C16H38Cl2CuN6O8 in P-1, triclinic was studied in r²SCAN+rVV10, where its valence-band separation E_v1 − E_v2 within the VBM spin channel equals 0.90 eV and its splitting between the highest spin-up and highest spin-down valence states equals 0.88 eV.
Within r2SCAN meta-GGA, Mg2Ba3 in P-3m1, trigonal is found to have a V_zz(Mg) of 0.06 ×10²¹ V/m², an electric field gradient asymmetry η at the magnesium nucleus of 0.00, a magnitude of e²qQ/h at the Mg site of 0.266 MHz and a max. NQR freq. (Mg) of 0.080 MHz.
Within r2SCAN meta-GGA, CaSc4O6 in Cmcm is found to have a reflectance (λ = 450 nm) of 2 %, a reflectance (λ = 550 nm) of 34 %, a reflectance (λ = 633 nm) of 72 % and a reflectance (λ = 650 nm) of 74 %.
Ba11Sb10 in Immm, orthorhombic was studied in r²SCAN+rVV10, where its second-order elastic constant C11 equals 70.5 GPa, its second-order elastic constant C12 equals 18.5 GPa, its second-order elastic constant C13 equals 19.5 GPa, its second-order elastic constant C22 equals 63.9 GPa, its second-order elastic constant C23 equals 19.2 GPa and its second-order elastic constant C33 equals 43.0 GPa.
Tm2ErNa3S6 in C2/m, monoclinic was studied in r2SCAN meta-GGA (remark: 4f levels left out), where its ΔE_hull equals 0.0 meV per atom and its theoretical density equals 4.83 g/cc.
Al4Sc3 in Immm, orthorhombic was studied in r2SCAN meta-GGA, where its absorption cross section per unit volume of a small sphere in water from 400 to 700 nm equals 17 μm²/μm³ and its absorption cross section per unit volume of a small sphere in water from 700 to 1350 nm equals 5.8 μm²/μm³.
Sr2CuZn4Ge3 in P-4m2 was studied in r2SCAN meta-GGA, where its Drude plasma frequency equals 4.05 eV, its rms electron group velocity at E_F equals 6.54 ×10⁵ m/s, its bulk resistivity × electron mean free path equals 20.8 ×10⁻¹⁶ Ω m², its ħω_p,min equals 2.93 eV, its Drude plasma energy (maximum over directions) equals 4.51 eV and its product of bulk resistivity and mean free path (ρ_0λ) along the optimal axis equals 16.6 ×10⁻¹⁶ Ω m².
Sn-119 Moessbauer spectrometry of Sn6As2TeSe3 in C2/m, monoclinic was studied in r²SCAN+rVV10, where its mean IS (vs. CaSnO3 or SnO2) equals 3.19 mm/s.
CrAsS3 in Pnma, orthorhombic was studied in r²SCAN+rVV10, where its Néel transition temperature equals 92 K, its T_MFA equals 215 K, its Weiss temperature equals -69 K, its energy span of the magnon dispersion equals 47 meV, its maximum spin wave speed c_max equals 11 km s⁻¹ and its minimum spin-wave velocity equals 5.1 km s⁻¹.
Within r2SCAN meta-GGA, AuAgYbSi2 in I-4m2, tetragonal is found to have a mean net atomic charge of Yb from Bader analysis of 1.49 e, a mean net atomic charge of Ag from Bader analysis of -0.29 e, a mean net atomic charge of Au from Bader analysis of -0.96 e and a mean net atomic charge of Si from Bader analysis of -0.12 e.
TlRbGeOSeS in C2/m, monoclinic was studied in r²SCAN+rVV10 shifted to the HSE06 gap, where its optical absorption edge at 1 μm⁻¹ (direct transitions only) equals 2.97 eV, its calculated absorption onset relative to the band gap equals 0.15 eV, its optical absorption edge at 10 μm⁻¹ (direct transitions only) equals 3.63 eV, its α_direct at λ = 589 nm equals 0.00 per μm and its ideal PCE at 0.5 μm absorber thickness (direct transitions only) equals 5.0 %.
Within r2SCAN meta-GGA, Ag3CaSr2 in P-3m1, trigonal is found to have a reflectance (λ = 450 nm) of 51 %, a reflectance (λ = 550 nm) of 49 %, a reflectance (λ = 633 nm) of 40 % and a reflectance (λ = 650 nm) of 39 %.
Au2AgRhSc4 in R-3m, rhombohedral was studied in r2SCAN meta-GGA, where its mean Bader atomic volume of scandium equals 11.0 Å3, its mean Bader atomic volume of rhodium equals 26.1 Å3, its mean Bader atomic volume of silver equals 23.9 Å3 and its mean Bader atomic volume of gold equals 28.1 Å3.
Cr3Rh in Pm-3n was studied in r2SCAN meta-GGA, where its absorption cross section per unit volume of a small sphere in water from 400 to 700 nm equals 9.6 μm²/μm³ and its absorption cross section per unit volume of a small sphere in water from 700 to 1350 nm equals 3.6 μm²/μm³.
Zr2N2Se in P-3m1 was studied in r2SCAN meta-GGA, where its E_form equals -1.9 eV per atom.
Within r2SCAN meta-GGA, AlCuLa in C2/m, monoclinic is found to have an E_form of -0.4 eV per atom.